Simulation summary

Calculations on orthorhombic Co2Ni2GaHg3 (space group Fmmm, No. 69) with DFT-r2SCAN yield a mean interatomic distance between mercury and its 8 nearest neighbouring atoms of 2.673 angstrom.